{"compound": "Si: silicon with 1 As and 3 Si added, in charge state +2, structure 498386", "method": "PBEsol", "E_rel (start = 0) [eV]": -0.84}